Task: estimate the r2SCAN+rVV10 result for Zn3Al2As4 (P-42m).
Answer: energy of formation -0.3 eV/atom

Q: What does r²SCAN give for ThCr2Si2-type PrCo2P2?
A: The energy of formation is -1.0 eV/atom.

Task: estimate the r²SCAN result for CaCoSi (P4/nmm).
Answer: energy of formation -0.5 eV/atom

Q: What does r²SCAN give for Be4ThN4 (P42/mmc)?
A: The energy of formation is -1.3 eV/atom.